First-principles data

unsupported 6-cation-layer (010) slab cleaved from ferroelectric o-HfO$_2$ (Pca21), polar along c, each face carrying 1 NH in place of 1 O per 26 Å²
functional: one-shot HSE06 on r2SCAN+rVV10 orbitals and geometries
remark: not checked against measurements
E$_{surf}$ (mean of both faces, relative to the crystal and free NH3 and H2O at 0 K): 2.55 J/m2
excess energy over the bulk monoclinic (P21/c) polymorph and free NH$_3$ and H$_2$O molecules at 0 K: 770.7 meV per cation
relative energy of the parent bulk polymorph, referenced to bulk monoclinic P21/c: 71.9 meV per cation
ΔE per O → NH substitution vs. the bare slab (NH$_3$ in, H$_2$O out, negative if favorable): 1.016 eV